| Crystal | Symmetry | Method | Bulk modulus B [GPa] |
|---|---|---|---|
| AlPb3 | Pm-3m | GGA-PBEsol | 48 |